Calculated properties

- TaMo2 (Cmcm): MACE-MPA-0 (machine-learned potential) formation energy from the elements -0.16 eV per atom
- triclinic Sr₅P₃O₁₂ (P1̄): TPSS (remark: doubtful: it includes the strain energy of another functional's geometry) formation energy from the elements -2.35 eV per atom
- rhombohedral Zn₂NCl (R3m): PET-OMat-S+D3(BJ) (machine-learned potential) formation energy from the elements -0.40 eV per atom
- Pb3Sn2SeTe4 (I4mm): DFT-PBEsol formation energy from the elements -0.36 eV per atom
- monoclinic Ta₂AsP (Pc): DFT-PBE formation energy from the elements -0.73 eV per atom
- Ga4AlAs2P2Sb (Cm): r²SCAN+SOC (remark: doubtful: it includes the strain energy of another functional's geometry) formation energy from the elements -0.44 eV per atom
- monoclinic InGaAlAs₃ (Cm): PBE+D3 (remark: doubtful: it includes the strain energy of another functional's geometry) formation energy from the elements -0.38 eV per atom
- tetragonal HfZr₄N₅ (I4/m): PET-OMat-S (machine-learned potential) formation energy from the elements -1.82 eV per atom